DFT results

PBEsol ΔSCF on r2SCAN+rVV10 geometries gives a surface Ir atom (bonded to O and 9 Ir, and to Br of the adsorbate; 1.1 Å below the adsorbate-free surface's top heavy atom; one of 3 alike) beside reacted SiBr4 (split into Br2Si (on Ir and O) and 2 × Br (on Ir)) on Ir(111) with a quarter monolayer of O adsorbed at fcc hollows in a (2×2) pattern (adsorption density 0.98 nm⁻²) (remark: its lab check passed, but had no case like this; other products may be lower) an Ir 4f7/2 BE (vs. EF, one-point calibration to experiment) of 60.69 eV and an Ir 4f7/2 core-level shift with respect to the substrate line of -0.12 eV.